Simulation summary

Zn₄Se₅O₃ in P4̄3m was studied in LDA (remark: doubtful: the cell and its end members may not have kept one structure), where its formation energy referenced to the Fm3̄m phases of ZnO₂ and ZnSe₂ equals 180.0 meV per atom.